Computed values

monoclinic HfO2 [P21/c], F on O's site next to a vacancy of O, on the O site with 4 Hf neighbours at a mean 2.20 Å and the O site with 3 Hf neighbours at a mean 2.08 Å, net spin 0 μB at charge +1 and 1 μB at charge 0; HISS (remark: the host also self-traps holes; such values missed their lab check); emission width at 0 K (hole capture at charge 0) 0.49 eV
GaN, missing Ga atom (VGa), spin magnetic moments of 3 and 2 μB in charge states 0 and -1, respectively; hybrid DFT (HSE06) (remark: the spin is unsure; such values missed their lab check); emission width at 0 K (hole capture at charge -1) 0.36 eV
diamond cubic Si [Fd-3m], Mn on Si's site, net spin 3 μB at charge 0 and 4 μB at charge -1; DFT (r2SCAN) (remark: may be a broken-symmetry spin state; such values missed their lab check); emission width at 0 K (electron capture at charge 0) 0.07 eV
beta-Si3N4, Se atom occupying a N lattice site (SeN), nitrogen site having 3 silicon neighbours, mean distance 1.74 Å, excess of spin-up over spin-down worth 0 μB at charge -1 and 1 μB at charge -2, charge -1 relaxed to a metastable form; DFT (r2SCAN) (remark: it has rearranged away from the named sites; one charge is never the lowest (negative U); such values missed their lab check); emission width at 0 K (hole capture at charge -2) 0.45 eV